DFT results

r²SCAN run on CsCaAt3 in P63/mmc finished: ⟨ε_∞⟩ = 3.562, directionally averaged long-wavelength refractive index = 1.887, birefringence Δn (n_e − n_o) = 0.001
GGA-PBEsol run on MoWO6 in Cmm2 (remark: doubtful) finished: ⟨ε_∞⟩ = 5.918, directionally averaged long-wavelength refractive index = 2.433